| compound | case | functional | remark | core-level Ti 2p3/2 binding energy (from the vacuum level of the adsorbate-free surface, calibrated to one measured line) [eV] |
|---|---|---|---|---|
| TiO2(101) (anatase, clean surface) | surface Ti atom (bonded to 5 O, and to Cl of the adsorbate; 0.8 Å below the adsorbate-free surface's top heavy atom) beside intact adsorbed Cl2, surface coverage 0.86 nm⁻² | HSE06 ΔSCF on r2SCAN+rVV10 geometries | its lab check passed, but had no case like this; its calibration, in a metal, may not carry over; less sure for a transition metal in a compound | 463.54 |